Simulation summary

At the r²SCAN+rVV10 with HSE06 band edges level, Pm-3m YPd3(111) on Fm-3m Mg2Ge(111) (remark: this method failed a lab check: a barrier's change between two metals on one substrate) shows an electron injection barrier of -0.0255 eV and a hole injection barrier of 0.447 eV.
At the r²SCAN+rVV10 with HSE06 band edges level, Pm-3m TiRu(110) on P42/nmc ZrO2(100) (remark: this method failed a lab check: a barrier's change between two metals on one substrate) shows an electron injection barrier of 1.43 eV and a hole injection barrier of 4.27 eV.
According to r²SCAN with HSE06 band edges, K on SiGe(110) (remark: this method failed a lab check: a barrier's change between two contacts on one III–V crystal; this method failed a lab check: a barrier's change between two nitrides or other such compounds on Si or Ge) has an electron injection barrier of 0.793 eV and a hole injection barrier of 0.241 eV.
At the r²SCAN+rVV10 with HSE06 band edges level, ScPt3 (100) on top of Bi2GeO5 (110), lattice match 3 (remark: this method failed a lab check: a barrier's change between two metals on one substrate) shows an electron injection barrier of 1.22 eV and a hole injection barrier of 2.31 eV.
At the r²SCAN+rVV10 with HSE06 band edges level, Im-3m K(110) on R-3c LaAlO3(11-20) (remark: this method failed a lab check: a barrier's change between two metals on one substrate) shows an electron injection barrier of 0.494 eV and a hole injection barrier of 4.75 eV.
According to r²SCAN+rVV10 with HSE06 band edges, the ZrSiS–ML SnS interface (remark: this method failed a lab check: a barrier's change between two contacts, against spectra) has an electron injection barrier of 1.61 eV and a hole injection barrier of 0.529 eV.
According to r²SCAN+rVV10 with HSE06 band edges, Al (111) on top of RbBr (100) (remark: this method failed a lab check: a barrier's change between two metals on one substrate) has an electron injection barrier of 2.30 eV and a hole injection barrier of 3.06 eV.
According to r²SCAN+rVV10 with HSE06 band edges, Au (111) on top of SrAgP (0001) (remark: this method failed a lab check: a barrier's change between two metals on one substrate) has an electron injection barrier of 1.01 eV and a hole injection barrier of -0.0716 eV.